Within HSE06//r²SCAN+rVV10, the removal of one surface atom as CF4(g) on initially bare 4H-SiC(11-20) after adsorption of 22.4 F per nm² (1.07 nm² cell) (remark: not checked against measurements; a rebuilt layer, which a real surface needn't reach; an upper bound) is found to have an E_removal (easiest site found, any ligands from the surface) of 7.79 eV. The removal of one surface atom as ZrH(g) on ZrN(100) surface carrying 19.1 adsorbed hydrogen atoms per nm², with no adsorbates beforehand (0.84 nm² cell) was studied in rev-vdW-DF2//r²SCAN+rVV10 (remark: not checked against measurements; a rebuilt layer, which a real surface needn't reach; an upper bound), where its E_removal (easiest site found, any ligands from the surface) equals 9.19 eV. The removal of one surface atom as AlF3(g) on AlN(0001), with OH on three in four of the top Al atoms and H2O on the rest, after adsorbing 8.0 HF per nm² (1.00 nm² cell) was studied in RPBE//r²SCAN+rVV10 (remark: not checked against measurements; a rebuilt layer, which a real surface needn't reach; an upper bound; the polar slab has an unscreened field; the starting surface has a lower form), where its E_removal (easiest site found, any ligands from the surface) equals 2.95 eV. Within RPBE//r²SCAN+rVV10, the removal of one surface atom as AuI(g) on initially unpassivated gold (100) surface with iodine adsorbed to an areal density of 8.9 atoms/nm² (1.34 nm² cell) (remark: not checked against measurements; a rebuilt layer, which a real surface needn't reach; an upper bound) is found to have an E_removal (easiest site found, any ligands from the surface) of 1.16 eV. Within r²SCAN+rVV10, the removal of one surface atom as AlF3(g) on initially pristine α-Al2O3(1-102) with HF adsorbed at 8.2 nm⁻² (1.22 nm² cell) (remark: not checked against measurements; an upper bound) is found to have an E_removal (easiest site found, any ligands from the surface) of 5.24 eV. The removal of one surface atom as SiH(g) on asymmetric-dimer Si0.5Ge0.5(100)-p(2×2) dosed from the pristine state to 6.5 adsorbed H per nm² (1.23 nm² cell) was studied in r²SCAN+rVV10 (remark: not checked against measurements; an upper bound; one random arrangement of the alloy), where its E_removal (easiest site found, any ligands from the surface) equals 6.34 eV. Within HSE06//r²SCAN+rVV10, the removal of one surface atom as SnF4(g) on HF-adsorbed rutile SnO2(110) (surface density 3.1 HF nm⁻², no preadsorbed species) (1.29 nm² cell) (remark: not checked against measurements; an upper bound; sensitive to the slab's thickness) is found to have an E_removal (easiest site found, any ligands from the surface) of 7.59 eV. The removal of one surface atom as Ag(g) on initially unpassivated silver (111) surface with fluorine adsorbed to an areal density of 20.8 atoms/nm² (0.86 nm² cell) was studied in rev-vdW-DF2//r²SCAN+rVV10 (remark: not checked against measurements; a rebuilt layer, which a real surface needn't reach; an upper bound), where its E_removal (easiest site found, any ligands from the surface) equals 3.12 eV.